At the Tersoff (force field) level, ordered Si0.5Ge0.5 (space group P-4m2) (uniaxially strained by +3% along [100]) shows a volume per atom of 21.6 A^3/atom. At the HSE06 level, BaNaMg2In2 (space group P-3m1) shows a volume per atom of 30.8 A^3/atom. According to PBEsol, TaNO (space group I41md) (-1.5% biaxial strain in the (001) plane) has a strain energy of 6.825 meV/atom and an average in-plane normal stress (+ tensile, − compressive) of -5.288 GPa. According to r²SCAN, B2NAs (space group R3m) has a volume per atom of 9.7 A^3/atom. At the r2SCAN-L level, InGa2P3 (space group C2/m) shows a calculated E_gap of 0.78 eV. According to EAM (force field), TiCoAl (space group I4mm) (remark: doubtful: it relaxed to a cell whose proportions differ from the given one's by over 8%; without LO-TO splitting) has a highest optical phonon frequency at Γ of 276 1/cm. According to MACE-MPA-0 (machine-learned potential), ZrWNb2N4 (space group P3m1) has an isotropic shear modulus μ (Hill approximation) of 131.4 GPa, a Young's modulus (Voigt–Reuss–Hill average) of 342.7 GPa, an elastic stiffness constant C11 of 461.7 GPa, an elastic stiffness constant C12 of 183.0 GPa, an elastic stiffness constant C13 of 220.1 GPa and an elastic stiffness constant C33 of 456.7 GPa. According to rev-vdW-DF2, MoNbV4 (space group F-43m) (remark: doubtful: the average over energy may be far from the value at the Fermi level itself, and can even change the other way) has a mean density of states in a window of roughly ±0.2 eV centred on E_F of 0.676 states/eV per atom. According to PBEsol, Mo2Si (space group I4/mcm) has a bulk resistivity at room temperature of 33.6 μΩ·cm. According to HSE06, 15R-ZnS (space group R3m) (under biaxial strain of -0.8% in the (0001) plane) has a calculated E_gap of 3.46 eV. When unstrained ZnS (phase not stated) is measured, the band gap is 3.6 eV (300 K). According to PBEsol, Li2HgSiS2Se2 (space group C2) has a reciprocal of the direction-averaged inverse hole effective mass of 1.288 m0, an isotropic shear modulus μ (Hill approximation) of 16.37 GPa, a Young's modulus (Voigt–Reuss–Hill average) of 43.32 GPa, an isotropic Poisson ratio (VRH) of 0.323 and a polycrystalline P-wave velocity of 3.762 km s⁻¹. According to LDA, ordered Sr2Si0.5Ge0.5O4 (space group F222) (+1.5% [100]/[001] shear strain) has a calculated E_gap of 3.50 eV.